DFT results

Crystal	System	Method	Remark	Result
antiferrodistortive strontium titanium oxide	F-on-O substitution, charge +1, on the O site with 2 Ti at 1.96 Å and 4 Sr at 2.67 to 2.85 Å, atom: Ti with 5 O at 1.81 to 1.98 Å and 1 F at 2.11 Å, 2.1 Å from the defect	r2SCAN	-	ground-state partial charge on titanium from Bader analysis 2.27 e; change in Ti Bader charge relative to the perfect crystal -0.02 e
Sb monomer at a close-packed step on Mo(110)	-	transition-state theory on PBEsol with r2SCAN+rVV10's prefactor	the same calculation in r2SCAN+rVV10 missed its lab check on barriers; the prefactor is assumed, and may be tenfold off	interlayer mass-transport rate per path, exchange mechanism, downward, at 25 °C 2.5e-05 s⁻¹; interlayer mass-transport rate per path, exchange mechanism, downward, at 100 °C 0.061 s⁻¹; interlayer mass-transport rate per path, exchange mechanism, downward, at 250 °C 450 s⁻¹; interlayer mass-transport rate per path, exchange mechanism, downward, at 400 °C 63000 s⁻¹
Ru(0001) surface with a 1/4 ML p(2×2) oxygen adlayer in hcp hollow sites	C atom (in C9H9O3Ru; bonded to 2 H, C and Ru; C-C 1.43 Å, C-Ru 2.23 Å) of the adsorbed product of the step Ru(dmbd)(CO)3 → C9H9O3Ru* + H* (Ru(dmbd)(CO)3 dissociates at a C-H bond of one of the diene's methyls; dmbd = 2,3-dimethylbutadiene), coverage 0.99 per nm²	r2SCAN ΔSCF on r2SCAN+rVV10 geometries	its lab check passed, but had no case like this; the product may have lower forms	BE(C 1s) relative to the Fermi edge with single-line experimental calibration 283.35 eV
gas-phase dissociative ionization e⁻ + Ru(Me-amd)(CO) → Ru(Me-amd)⁺ + CO + 2 e⁻	Me-amd: N,N'-dimethylacetamidinato	PBE0-D3(BJ)//ωB97X-D3(BJ)	not checked against measurements	thermodynamic threshold energy at 0 K 8.41 eV